When the (102) face of Ag2ZnI4 (silver tetraiodozincate) (I-4) is calculated with r²SCAN, the surface energy per unit area is 0.16 J/m^2.
We ran r²SCAN on the (311) surface of Fe9Ge (C2) and found that its surface energy per unit area is 2.12 J/m^2.
When TiFeAl2(310) surface (I4/mmm) is calculated with r²SCAN (remark: perhaps lowered by a distortion), the surface energy per unit area is 1.66 J/m^2.
We ran r²SCAN on La2TiO5(310) surface (Cmc2_1) and found that its surface energy per unit area is 0.84 J/m^2.
When chalcopyrite copper gallium selenide(110) surface (I-42d) is calculated with r2SCAN+rVV10, the surface energy per unit area is 0.56 J/m^2.
We ran r²SCAN on the (01-18) surface of anti-CdCl2-type Cs2O (R-3m) and found that its surface energy per unit area is 0.12 J/m^2.
When the (331) surface of TiMnRuGa (F-43m) is calculated with r2SCAN+rVV10, the surface energy per unit area is 2.20 J/m^2.
When BaCl2F7(01-1) surface (P1) is calculated with r²SCAN, the surface energy per unit area is 0.24 J/m^2.